[DFT (r2SCAN)] molecule of O2 occupying an interstice in an amorphous oxide of In and Ga in the atomic ratio 1:2, EF = E_CBM, with respect to O2(g), site bordering a void, geometry at charge 0: spin-triplet O2, both O atoms without metal bonds (remark: a learned potential made the glass; not checked against measurements, and a related check on crystals missed; without dispersion; one site in one model): energy required to form the defect in charge state 0 = 1.31 eV, energy required to form the defect in charge state -1 = 0.40 eV, energy required to form the defect in charge state -2 = -0.13 eV
[optB88-vdW//rev-vdW-DF2] CCHCHCHC adsorbed on Si-terminated ZrSi2(021) (axes c < a < b) (remark: the same calculation in rev-vdW-DF2 missed its lab check): formation energy (reference species: CH4(g), H2(g)) = 6.05 eV
[rev-vdW-DF2] CH3N adsorbed on Si-terminated NbSi2(10-12) (remark: this method missed its lab check): formation energy w.r.t. CH4(g) + NH3(g) + H2(g) = -0.16 eV
[HISS] interstitial O near the interface of amorphous HfO2 on amorphous InGaZn4O7, 3.3 Å into the amorphous InGaZn4O7 from interface 1, bonded to 1 O + 2 Zn at charge 0, bonded to 1 Hf + 3 Zn at charge -2, Fermi level at the VBM of amorphous InGaZn4O7, against O2 molecules (remark: one site in one model; includes a wider rearrangement of the stack; the defect moves or rebonds away from this site; its depth differs with its charge; not checked against measurements): formation energy of the -1 charge state = 3.17 eV
[RPBE//rev-vdW-DF2] SiBr2I adsorbed on Si-terminated Mo5Si3(110) (remark: the same calculation in rev-vdW-DF2 missed its lab check): ΔE_form (ref. HBr(g), SiH4(g), HI(g), H2(g)) = -1.92 eV
[HSE06 (relaxed in HSE06)] interstitial F in amorphous In-Ga-Zn oxide (In:Ga:Zn = 3:2:1), at a site where it rests at charge -1 as a fluoride ion, with F bonded to Zn at 2.07 Å, Ga at 2.16 Å, In at 2.33 Å, Fermi level at the conduction band minimum, against ½F2 (remark: a learned potential made the glass; not checked against measurements; one site in one model): energy required to form the defect in charge state -1 = -3.00 eV
[HSE06 (relaxed in HSE06)] interstitial O2 in a-InGaZnO with In:Ga:Zn = 3:1:2, EF = E_CBM, with respect to O2(g), site bordering a void, geometry at charge 0: spin-triplet O2, both O atoms without metal bonds (remark: a learned potential made the glass; not checked against measurements, and a related check on crystals missed; without dispersion; one site in one model): energy required to form the defect in charge state 0 = 0.17 eV, energy required to form the defect in charge state -1 = 0.22 eV
[RPBE//rev-vdW-DF2] cyclo-CCH(O)CHCHCHCH2_ads at the Rh(211) surface (remark: the same calculation in rev-vdW-DF2 missed its lab check): formation energy w.r.t. H2O(g) + CH4(g) + H2(g) = 8.45 eV
[hybrid DFT (HSE06)] an interstitial N2 molecule in amorphous In-Ga-Zn oxide (In:Ga:Zn = 2:2:1), at a site beside a void where it rests at charge 0 as an N2 molecule, with N bonded to no metal, and N bonded to no metal, Fermi level at the conduction band minimum, against N2 gas (remark: a learned potential made the glass; not checked against measurements; without dispersion; one site in one model): energy required to form the defect in charge state 0 = 1.47 eV
[RPBE//rev-vdW-DF2] SiH2N(C(CH3)(NCH3))(CH3) adsorbed on Co/Si-terminated CoSi(100) (remark: the same calculation in rev-vdW-DF2 missed its lab check): ΔE_form (ref. CH4(g), NH3(g), SiH4(g), H2(g)) = 4.17 eV
[DFT (r2SCAN)] absorbed moisture (a single H2O, molecular or as two -OH groups) in amorphous indium-gallium-zinc oxide with a metal atom ratio of 1:1:2, at a site beside a void where it rests at charge 0 as two hydroxyls, with O bonded to Ga at 1.87 Å, Zn at 2.03 Å, and O bonded to Zn at 2.04 Å, Zn at 2.19 Å, In at 2.19 Å, Fermi level at the conduction band minimum, against water vapour (remark: a learned potential made the glass; not checked against measurements, and a related check on crystals missed; without dispersion; one site in one model; includes a lasting rearrangement of the glass): energy required to form the defect in charge state 0 = -1.02 eV
[RPBE//rev-vdW-DF2] CH3CH2CH2 adsorbed on the Co (0001) facet (remark: the same calculation in rev-vdW-DF2 missed its lab check): formation energy (reference species: CH4(g), H2(g)) = 2.80 eV
[optB88-vdW//rev-vdW-DF2] BBB/IrSi(011), Si-terminated, axes b < a < c (remark: the same calculation in rev-vdW-DF2 missed its lab check): formation energy (reference species: BH3(g), H2(g)) = -1.25 eV
[HISS] interstitial fluorine in amorphous gallium zinc oxide (Ga:Zn = 1:5), fluoride site at q = -1, F–Zn bond lengths 2.03 and 2.05 Å, Fermi level at the CBM, referenced to ½F2 (remark: a learned potential made the glass; not checked against measurements; one site in one model): energy required to form the defect in charge state -1 = -3.81 eV
[RPBE//rev-vdW-DF2] CCHCHCHC adsorbed on the Ru (0001) facet (remark: the same calculation in rev-vdW-DF2 missed its lab check): formation energy (reference species: CH4(g), H2(g)) = 5.60 eV
[optB88-vdW//rev-vdW-DF2] AlCl3I adsorbed on Al/Sc-terminated Al3Sc(111) (remark: the same calculation in rev-vdW-DF2 missed its lab check): ΔEf [Al(s), HCl(g), HI(g), H2(g) reference] = -6.49 eV
[DD-PBE0] interstitial oxygen in amorphous indium gallium oxide (In:Ga = 3:1), site that forms a peroxide in charge state 0, with O–In bond lengths of 2.23 and 2.24 Å for one O and 2.07 and 2.17 Å for the other, EF at the CBM, referenced to ½O2 (remark: a learned potential made the glass; not checked against measurements, and a related check on crystals missed; one site in one model): energy required to form the defect in charge state 0 = 0.84 eV, energy required to form the defect in charge state -2 = -1.16 eV
[rev-vdW-DF2] CH3CH(CH3)N adsorbate on a Ni/Si-terminated NiSi(010) slab (bulk axes b < a < c) (remark: this method missed its lab check): formation energy w.r.t. CH4(g) + NH3(g) + H2(g) = 0.91 eV
[RPBE//rev-vdW-DF2] AlH2 adsorbed on Al-terminated θ-CuAl2(001) (remark: the same calculation in rev-vdW-DF2 missed its lab check): formation energy from bulk Al and gaseous H2 = -0.11 eV
[r2SCAN+rVV10//rev-vdW-DF2] CHCHCHC on the Al-terminated (110) surface of Al3Ti (remark: the same calculation in rev-vdW-DF2 missed its lab check): formation energy (reference species: CH4(g), H2(g)) = 5.16 eV
[r2SCAN+rVV10//rev-vdW-DF2] Rh(cyclo[CCHCHCHCH])(CO)2 adsorbed on Si-terminated MnP-type RhSi(011) (axes b < a < c) (remark: the same calculation in rev-vdW-DF2 missed its lab check): ΔEf [Rh(s), CH4(g), H2O(g), H2(g) reference] = 9.13 eV
[r2SCAN+rVV10//rev-vdW-DF2] Ir(CH2CCH2) adsorbed on the Ir (211) facet (remark: the same calculation in rev-vdW-DF2 missed its lab check): formation energy with Ir(s), CH4(g) and H2(g) as reference states = 2.24 eV
[HSE06 (relaxed in HSE06)] peroxide defect formed by hole self-trapping (charge state +2) in amorphous In-Ga-Zn-O (In:Ga:Zn = 1:1:4), on atoms within a few Å of an O site at the top of the valence band, originally bonded to Zn at 1.93 Å, Zn at 1.98 Å, Zn at 2.00 Å, Zn at 2.04 Å, Fermi level at the conduction band minimum, against the perfect film (remark: a learned potential made the glass; not checked against measurements, and a related check on crystals missed; one site in one model): energy required to form the defect in charge state +2 = 3.57 eV
[DFT (r2SCAN)] N on O's site in amorphous In-Zn oxide (In:Zn = 5:1), at an O site originally bonded to In at 2.09 Å, In at 2.10 Å, In at 2.16 Å, Fermi level at the conduction band minimum, against ½N2 and ½O2 (remark: a learned potential made the glass; not checked against measurements, and a related check on crystals missed; a single hole may be bound too weakly; one site in one model; may include the glass's own relaxation): energy required to form the defect in charge state 0 = 4.89 eV